Calculated properties

Task: estimate the OFR2 result for Na2CdSnS4 in I-4 (+3.38% shear strain between [110] and [001]) (remark: doubtful: the cell may not be fully relaxed).
Answer: calculated Eg 2.06 eV

Task: estimate the HSE06 result for InAl3BP5 in R3m, #160 (on the lattice of InAl3BAs5).
Answer: calculated Eg 0.89 eV

Q: What does GW (G₀W₀@HSE06) give for Rb2LiScF6 in Fm-3m, #225?
A: The calculated Eg is 11.86 eV.

Task: estimate the HISS+SOC result for InPbTe in R-3m, #166.
Answer: calculated Eg 0.00 eV

Task: estimate the DD-RSH-CAM result for Cd3PbTe4 in Pmm2, #25 (on the lattice of Cd3HgTe4).
Answer: calculated Eg 1.81 eV

Q: What does optB86b-vdW give for AgRhPt2Al4 in P4mm, #99?
A: The calculated Eg is 0.00 eV.

Task: estimate the GGA-PBEsol result for V2SiO5 in I41/amd (-1.5% uniaxial strain along [001]).
Answer: calculated Eg 0.00 eV

Task: estimate the HSE06 result for SrNi2Al3 in P6/mmm, #191.
Answer: calculated Eg 0.00 eV

Q: What does HISS give for Cu2CoCrO4 in C2/m, #12?
A: The calculated Eg is 3.35 eV.

Q: What does LDA+U give for ordered Ba0.5Sr0.5Ir2Ge2 in Cmmm, #65 (on the lattice of SrCaIr4Ge4)?
A: The calculated Eg is 0.00 eV.

Q: What does LAK give for SrSnF6 in Fm-3m?
A: The calculated Eg is 6.55 eV.

Q: What does r²SCAN give for Hg2GeSiAs4 in I-4?
A: The calculated Eg is 0.00 eV.